Computed values

Calculations on Cr2FeCo3Ga2C2 [Fmmm] with PBEsol yield a ΔH_f of -0.12 eV per atom.
Calculations on In2SeS [P2/m] with MS-B86bl (remark: doubtful: it includes the strain energy of another functional's geometry) yield a ΔH_f of -0.47 eV per atom.
Calculations on SbPSe [Immm] with PBEsol yield a ΔH_f of 0.16 eV per atom.
With PET-MAD-S 1.6 (machine-learned potential), we obtain for BaMg2P2 [I4/mmm] a ΔH_f of -1.11 eV per atom.